Simulation summary

amorphous In-Ga oxide (In:Ga = 1:5), In atom (bonded to 6 O; 4.00 Å from the defect) at an O vacancy holding one H (charge +1; as H on metal; the missing O was bonded to 1 In and 2 Ga; nearest metals Ga at 2.0 Å, In at 2.1 Å, Ga at 3.0 Å, Ga at 3.1 Å and Ga at 3.6 Å) / LAK on r2SCAN geometries (remark: such values missed their lab check, which had only other elements; a learned potential made the glass) / ¹¹⁵In NMR quadrupolar coupling parameter C_Q 188 MHz